* gaseous SiCl3(OSiH3), name: trichloro(siloxy)silane: PBE0-D3(BJ)//ωB97X-D3(BJ) (remark: not checked against measurements) vertical ionization energy 11.09 eV, adiabatic ionization energy 10.38 eV, adiabatic electron affinity 0.58 eV, anion vertical detachment energy 2.86 eV
* H_O (one H on an O site) in amorphous In-Ga-Zn oxide with In:Ga:Zn = 1:4:1, charge 0, H coordinated by 2 Ga (1.67 Å, 2.16 Å), nearest-neighbour O of H at 2.35 Å: r²SCAN (remark: a learned potential made the glass) Bader charge of H -0.28 e
* [Al(C4H5NO4)(H2O)3]+ in water, octahedral, singlet, ligand bound by 1 amine N and 2 carboxyl O; ligand, in any protonation state: iminodiacetate: ωB97M-V/SMD//B3LYP-D4 with no outer waters HOMO energy -10.416 eV, LUMO energy (may be a diffuse state) 0.447 eV, continuum solvation energy -445.8 kJ/mol, dipole moment (about the center of mass) 8.93 D
* gaseous HfH2Cl⁻, singlet, anion of: chlorodihydridohafnium: ωB97X-D3(BJ) harmonic wavenumber (mode 1 of 6 in ascending order) 158 cm-1, harmonic wavenumber (mode 2 of 6 in ascending order) 176 cm-1, harmonic wavenumber (mode 3 of 6 in ascending order) 304 cm-1, harmonic wavenumber (mode 4 of 6 in ascending order) 392 cm-1, harmonic wavenumber (mode 5 of 6 in ascending order) 1199 cm-1, harmonic wavenumber (mode 6 of 6 in ascending order) 1455 cm-1
* oxygen–magnesium neutral-atom pair in isolation, lowest-lying state found, measured from the free-atom dissociation limit: scalar-relativistic CCSD(T) (remark: not checked against measurements) interaction energy (0.1 Å apart) 7349.4 eV, interaction energy (0.125 Å apart) 5157.5 eV, interaction energy (0.15 Å apart) 3806.5 eV, interaction energy (0.2 Å apart) 2303.6 eV, interaction energy (0.25 Å apart) 1509.2 eV, interaction energy (0.3 Å apart) 1022.3 eV
* β-Si3N4(0001) surface with 6.0 NH2 and 6.0 NH groups per nm², N atom (in BCl2H5HfN3; bonded to H, B and Hf; donating an H bond to N) of the adsorbed product of the step Hf-N-H* + BCl3 → Hf-N-BCl2* + HCl (earlier: HfCl4 binds at N-H and loses Cl as HCl, then NH3 replaces the grafted group's Cl with NH2, releasing HCl (three times)), surface concentration Γ = 0.67 nm⁻²: r²SCAN on r²SCAN+rVV10 geometries (remark: the product may have lower forms) Bader charge of N (ground state) -1.74 e, Bader charge of N (with the core hole, counting its charge) -1.46 e, adsorbate's gain of Bader electrons with the core hole (which overstates the charge transfer) 0.22
* gaseous TiF3(NH3), name: amminetrifluorotitanium: PBE0-D3(BJ)//ωB97X-D3(BJ) (remark: not checked against measurements) vertical ionization energy 7.84 eV, adiabatic ionization energy 7.14 eV, vertical electron affinity 0.22 eV
* O3 on pristine cubic (bixbyite) In2O3(111), coverage 0.56 per nm², reacted: split into O2 (on In) and O (on In and O), 1 O-O bond opened: rev-vdW-DF2//r²SCAN+rVV10 (remark: other products may be lower) reactive adsorption energy from the gas (negative if exothermic) -0.83 eV
* gas-phase dissociation Ru(NMe2)3⁻ → Ru(NMe2)2⁻ + NMe2: ωB97M-V//ωB97X-D3(BJ) (remark: not checked against measurements; a ground state's spin is unsure) dissociation energy at 0 K 2.59 eV
* O2 molecule at an interstitial site in amorphous InGaZnO with an In:Ga:Zn ratio of 3:1:2, site: beside a void, form at q = 0: triplet O2, metal bonds: none on either O: DD-PBE0 (remark: a learned potential made the glass; not checked against measurements, and a related check on crystals missed; one site in one model; includes a lasting rearrangement of the glass) effective correlation energy U -0.63 eV
* CH3C* dissociation to CH2C* + H* at the (111) surface of platinum: harmonic transition-state theory on r²SCAN+rVV10//rev-vdW-DF2 (remark: the same calculation in rev-vdW-DF2 missed its lab check on barriers) log10 of the forward rate constant in s⁻¹ (200 °C) 3.2, log10 of the forward rate constant in s⁻¹ (300 °C) 4.9, log10 of the forward rate constant in s⁻¹ (400 °C) 6.1, log10 of the backward rate constant in s⁻¹ (300 °C, per site at unit coverages) 5.7
* CH3NHCH(ads) → CH3NHC(ads) + H(ads) on Si-terminated RhSi(011) (MnP type, axes b < a < c): harmonic transition-state theory on r²SCAN+rVV10//rev-vdW-DF2 (remark: the same calculation in rev-vdW-DF2 missed its lab check on barriers) log10 of the forward rate constant in s⁻¹ (200 °C) -1.4, log10 of the forward rate constant in s⁻¹ (300 °C) 1.2, log10 of the forward rate constant in s⁻¹ (400 °C) 3.0, log10 of the backward rate constant in s⁻¹ (300 °C, per site at unit coverages) 5.0